First-principles data

* trivalent carbon defect bonded to three silicon atoms near the interface of SiO2 on the polar faces of 4H-SiC, 0.8 Å into the 4H-SiC from interface 2, the C face, (000-1), of 4H-SiC against SiO2, total charge 0, reaction: C-H + HF → C-F + H2: HISS + transition-state theory with a kT/h prefactor (remark: one path at one site in one model; not checked against measurements) common logarithm of the forward rate coefficient in s⁻¹, with zero-point correction, at 125 °C -53.0, common logarithm of the forward rate coefficient in s⁻¹, with zero-point correction, at 400 °C -25.8, log10 of the ZPE-corrected reverse rate constant in s⁻¹ at 125 °C -26.9, log10 of the ZPE-corrected reverse rate constant in s⁻¹ at 400 °C -10.4
* SiO2/Si(001) interface with a nearby oxygen vacancy, 0.0 Å into the Si from interface 1, total charge 0, reaction: among the atoms of Si-Si + HCl, a step that breaks Si-Si and Cl-H and forms Si-H, Si-H and Si-Cl: RPBE + transition-state theory with a kT/h prefactor (remark: one path at one site in one model; a more direct path may be much lower; not checked against measurements) common logarithm of the forward rate coefficient in s⁻¹, with zero-point correction, at 125 °C -0.7, common logarithm of the forward rate coefficient in s⁻¹, with zero-point correction, at 400 °C 5.1, log10 of the ZPE-corrected reverse rate constant in s⁻¹ at 125 °C 6.3, log10 of the ZPE-corrected reverse rate constant in s⁻¹ at 400 °C 9.3
* regular Si-N bond near the Si4O5N2/Si(001) interface, 0.9 Å into the Si from interface 1, total charge 0, reaction: Si-N + H2O → Si-OH + H-N: r2SCAN+rVV10 + transition-state theory with a kT/h prefactor (remark: one path at one site in one model; an end point may not be fully relaxed; not checked against measurements) common logarithm of the forward rate coefficient in s⁻¹, with zero-point correction, at 125 °C -33.2, common logarithm of the forward rate coefficient in s⁻¹, with zero-point correction, at 400 °C -14.2, log10 of the ZPE-corrected reverse rate constant in s⁻¹ at 125 °C -14.7, log10 of the ZPE-corrected reverse rate constant in s⁻¹ at 400 °C -3.2
* O vacancy near the amorphous HfO2/amorphous SiO2 interface (model 2), 2.6 Å into the amorphous HfO2 from interface 1, total charge 0, reaction: the O vacancy + H2 → 2 H on its cations: RPBE + transition-state theory with a kT/h prefactor (remark: one path at one site in one model; not checked against measurements) common logarithm of the forward rate coefficient in s⁻¹, with zero-point correction, at 125 °C 6.6, common logarithm of the forward rate coefficient in s⁻¹, with zero-point correction, at 400 °C 9.4
* an O vacancy near the interface of amorphous SiO2 on β-Ga2O3(-201), 1.0 Å into the β-Ga2O3 from interface 1, total charge +2, reaction: H in the O vacancy + H on a nearby anion → the vacancy + H2: HISS + transition-state theory with a kT/h prefactor (remark: one path at one site in one model; not checked against measurements) common logarithm of the forward rate coefficient in s⁻¹, with zero-point correction, at 125 °C -6.5, common logarithm of the forward rate coefficient in s⁻¹, with zero-point correction, at 400 °C 1.7, log10 of the ZPE-corrected reverse rate constant in s⁻¹ at 125 °C -5.8, log10 of the ZPE-corrected reverse rate constant in s⁻¹ at 400 °C 2.1
* germanium dangling bond back-bonded to three germanium atoms near the interface of Al2O3 with Ge(001), 0.6 Å into the Ge from interface 2, the lower (001) face of Ge against Al2O3, total charge 0, reaction: Ge-H → bare Ge + H in a nearby bond: RPBE + transition-state theory with a kT/h prefactor (remark: one path at one site in one model; not checked against measurements) common logarithm of the forward rate coefficient in s⁻¹, with zero-point correction, at 125 °C -6.1, common logarithm of the forward rate coefficient in s⁻¹, with zero-point correction, at 400 °C 1.9, log10 of the ZPE-corrected reverse rate constant in s⁻¹ at 125 °C 6.2, log10 of the ZPE-corrected reverse rate constant in s⁻¹ at 400 °C 9.1
* a Ga dangling bond (backed by three N) near the interface of Al2SiO5 on GaN(0001), 0.9 Å into the GaN from interface 1, the Ga face, (0001), of GaN against Al2SiO5, total charge 0, reaction: among the atoms of Ga• + H2, a step that breaks H-H and forms Ga-H: LC-ωPBE + transition-state theory with a kT/h prefactor (remark: one path at one site in one model; a more direct path may be much lower; not checked against measurements) common logarithm of the forward rate coefficient in s⁻¹, with zero-point correction, at 125 °C 8.5, common logarithm of the forward rate coefficient in s⁻¹, with zero-point correction, at 400 °C 10.5
* near-interface V_O in a HfO2/SiO2/Si(110) heterostructure, 0.5 Å into the amorphous SiO2 from interface 1, the upper (110) face of Si against SiO2, total charge 0, reaction: Si-Si + H2O → Si-OH + H-Si: RPBE + transition-state theory with a kT/h prefactor (remark: one path at one site in one model; more than one step, with one saddle converged; not checked against measurements) common logarithm of the forward rate coefficient in s⁻¹, with zero-point correction, at 125 °C -21.6, common logarithm of the forward rate coefficient in s⁻¹, with zero-point correction, at 400 °C -7.2, log10 of the ZPE-corrected reverse rate constant in s⁻¹ at 125 °C -28.1, log10 of the ZPE-corrected reverse rate constant in s⁻¹ at 400 °C -11.1
* Si dangling bond backed by two Si and one Ge near the interface of the HfO2/SiO2 stack on Si0.5Ge0.5(001) strained to Si, 0.6 Å into the Si0.5Ge0.5 from interface 4, the lower (001) face of Si0.5Ge0.5 against SiO2, total charge +1, reaction: Si-H + H on an anion → bare Si + H2: HISS + transition-state theory with a kT/h prefactor (remark: one path at one site in one model; the reactants have a lower arrangement; the same calculation in HSE06 missed its lab check) common logarithm of the forward rate coefficient in s⁻¹, with zero-point correction, at 125 °C -2.5, common logarithm of the forward rate coefficient in s⁻¹, with zero-point correction, at 400 °C 4.0
* oxygen vacancy (V_O) in the vicinity of the β-Ga2O3(-201)/amorphous Al2O3 interface, 0.7 Å into the amorphous Al2O3 from interface 2, total charge +2, reaction: H in the O vacancy + H on a nearby anion → the vacancy + H2: r2SCAN + transition-state theory with a kT/h prefactor (remark: one path at one site in one model; the reactants have a lower arrangement; not checked against measurements) common logarithm of the forward rate coefficient in s⁻¹, with zero-point correction, at 125 °C 8.9, common logarithm of the forward rate coefficient in s⁻¹, with zero-point correction, at 400 °C 10.8
* near-interface Si dangling bond with three O back-bonds at SiO2/Si-strained Si0.5Ge0.5(001), 3.6 Å into the amorphous SiO2 from interface 2, total charge 0, reaction: Si-H → bare Si + H on a nearby anion: r2SCAN + transition-state theory with a kT/h prefactor (remark: one path at one site in one model; the same calculation in HSE06 missed its lab check) common logarithm of the forward rate coefficient in s⁻¹, with zero-point correction, at 125 °C -33.0, common logarithm of the forward rate coefficient in s⁻¹, with zero-point correction, at 400 °C -14.0, log10 of the ZPE-corrected reverse rate constant in s⁻¹ at 125 °C 0.3, log10 of the ZPE-corrected reverse rate constant in s⁻¹ at 400 °C 5.7
* a Si dangling bond (backed by three Si) near the interface of HfO2 on Si(001), 0.6 Å into the Si from interface 1, the upper (001) face of Si against HfO2, total charge 0, reaction: Si-H + NH3 → Si-NH2 + H2: r2SCAN+rVV10 + transition-state theory with a kT/h prefactor (remark: one path at one site in one model; the bonds that change differ from those named; not checked against measurements) common logarithm of the forward rate coefficient in s⁻¹, with zero-point correction, at 125 °C 9.6, common logarithm of the forward rate coefficient in s⁻¹, with zero-point correction, at 400 °C 11.2, log10 of the ZPE-corrected reverse rate constant in s⁻¹ at 125 °C 5.4, log10 of the ZPE-corrected reverse rate constant in s⁻¹ at 400 °C 8.7
* germanium dangling bond with three silicon neighbors near the interface between SiO2 and relaxed Si0.75Ge0.25(001), 0.5 Å into the Si0.75Ge0.25 from interface 2, total charge 0, reaction: Ge• + H2O → Ge-OH + H: r2SCAN+rVV10 + transition-state theory with a kT/h prefactor (remark: one path at one site in one model; the released atom ends up bonded, not free; an end point may not be fully relaxed; not checked against measurements) common logarithm of the forward rate coefficient in s⁻¹, with zero-point correction, at 125 °C -6.9, common logarithm of the forward rate coefficient in s⁻¹, with zero-point correction, at 400 °C 1.4
* an O vacancy near the interface of amorphous ZrO2 on amorphous Al2O3, 5.2 Å into the amorphous Al2O3 from interface 1, total charge +2, reaction: H in the O vacancy + H on a nearby anion → the vacancy + H2: HSE06 + transition-state theory with a kT/h prefactor (remark: one path at one site in one model; not checked against measurements) common logarithm of the forward rate coefficient in s⁻¹, with zero-point correction, at 125 °C 1.1, common logarithm of the forward rate coefficient in s⁻¹, with zero-point correction, at 400 °C 6.2
* non-defective Al–O bond near the amorphous Al2O3/1L-WSe2 interface, 1.8 Å into the amorphous Al2O3 from interface 1, total charge 0, reaction: among the atoms of Al-O + HF, a step that breaks Al-O and O-H and forms Al-F and O-H: HSE06+D3(BJ) + transition-state theory with a kT/h prefactor (remark: one path at one site in one model; a more direct path may be much lower; an end point may not be fully relaxed; may include a change elsewhere in the stack; not checked against measurements) common logarithm of the forward rate coefficient in s⁻¹, with zero-point correction, at 125 °C 3.3, common logarithm of the forward rate coefficient in s⁻¹, with zero-point correction, at 400 °C 7.5
* silicon dangling bond back-bonded to three silicon atoms near the interface of Al2O3 with Si(001), 0.5 Å into the Si from interface 2, the lower (001) face of Si against Al2O3, total charge 0, reaction: Si-H + H2O → Si-OH + H2: r2SCAN+rVV10 + transition-state theory with a kT/h prefactor (remark: one path at one site in one model; the reactants have a lower arrangement; not checked against measurements) common logarithm of the forward rate coefficient in s⁻¹, with zero-point correction, at 125 °C -7.0, common logarithm of the forward rate coefficient in s⁻¹, with zero-point correction, at 400 °C 1.4
* an N vacancy near the interface of pseudomorphic Al0.25Ga0.75N on GaN(0001), 6.0 Å into the Al0.25Ga0.75N from interface 1, the Ga face, (0001), of GaN against Al0.25Ga0.75N, total charge +2, reaction: H in the N vacancy → the vacancy + H on a nearby anion: HSE06 + transition-state theory with a kT/h prefactor (remark: one path at one site in one model; not checked against measurements) common logarithm of the forward rate coefficient in s⁻¹, with zero-point correction, at 125 °C -15.5, common logarithm of the forward rate coefficient in s⁻¹, with zero-point correction, at 400 °C -3.7, log10 of the ZPE-corrected reverse rate constant in s⁻¹ at 125 °C 4.2, log10 of the ZPE-corrected reverse rate constant in s⁻¹ at 400 °C 8.0
* regular As-As bond near the Al2O3/As-terminated GaAs(001) interface, 1.5 Å into the GaAs from interface 2, the lower As-terminated (001) face of GaAs against Al2O3, total charge 0, reaction: As-As + H2O → As-OH + H-As: r2SCAN + transition-state theory with a kT/h prefactor (remark: one path at one site in one model; may include a change elsewhere in the stack; more than one step, with one saddle converged; not checked against measurements) common logarithm of the forward rate coefficient in s⁻¹, with zero-point correction, at 125 °C -18.5, common logarithm of the forward rate coefficient in s⁻¹, with zero-point correction, at 400 °C -5.4, log10 of the ZPE-corrected reverse rate constant in s⁻¹ at 125 °C -5.0, log10 of the ZPE-corrected reverse rate constant in s⁻¹ at 400 °C 2.5
* Ge dangling bond backed by two Ge atoms and one Si atom near the interface of SiO2 on Si0.25Ge0.75(001) at its own lattice constant, 0.5 Å into the Si0.25Ge0.75 from interface 2, total charge 0, reaction: Ge• + HF → Ge-F + H: HSE06 + transition-state theory with a kT/h prefactor (remark: one path at one site in one model; the released atom ends up bonded, not free; not checked against measurements) common logarithm of the forward rate coefficient in s⁻¹, with zero-point correction, at 125 °C -2.3, common logarithm of the forward rate coefficient in s⁻¹, with zero-point correction, at 400 °C 4.2, log10 of the ZPE-corrected reverse rate constant in s⁻¹ at 125 °C -4.6, log10 of the ZPE-corrected reverse rate constant in s⁻¹ at 400 °C 2.8
* near-interface Ga dangling bond backed by three N, SiO2 on the polar faces of GaN, 0.7 Å into the GaN from interface 1, the Ga face, (0001), of GaN against SiO2, total charge 0, reaction: Ga• + NH3 → Ga-NH2 + H: LC-ωPBE + transition-state theory with a kT/h prefactor (remark: one path at one site in one model; the dangling bond's spin starts on another atom; the released atom ends up bonded, not free; only one step of a longer route, starting from an intermediate; not checked against measurements) common logarithm of the forward rate coefficient in s⁻¹, with zero-point correction, at 125 °C -3.8, common logarithm of the forward rate coefficient in s⁻¹, with zero-point correction, at 400 °C 3.3, log10 of the ZPE-corrected reverse rate constant in s⁻¹ at 125 °C 8.8, log10 of the ZPE-corrected reverse rate constant in s⁻¹ at 400 °C 10.7
* germanium dangling bond back-bonded to three germanium atoms near the interface of HfO2 with Ge(001), 0.7 Å into the Ge from interface 2, the lower (001) face of Ge against HfO2, total charge 0, reaction: Ge-H → bare Ge + H on a nearby anion: HISS + transition-state theory with a kT/h prefactor (remark: one path at one site in one model; not checked against measurements) common logarithm of the forward rate coefficient in s⁻¹, with zero-point correction, at 125 °C 1.6, common logarithm of the forward rate coefficient in s⁻¹, with zero-point correction, at 400 °C 6.5, log10 of the ZPE-corrected reverse rate constant in s⁻¹ at 125 °C -6.3, log10 of the ZPE-corrected reverse rate constant in s⁻¹ at 400 °C 1.8
* a Ge dangling bond (backed by three Ge) near the interface of SiO2 on Ge(001), 1.1 Å into the Ge from interface 2, total charge 0, reaction: Ge-H → bare Ge + H in a nearby bond: RPBE + transition-state theory with a kT/h prefactor (remark: one path at one site in one model; not checked against measurements) common logarithm of the forward rate coefficient in s⁻¹, with zero-point correction, at 125 °C -6.2, common logarithm of the forward rate coefficient in s⁻¹, with zero-point correction, at 400 °C 1.8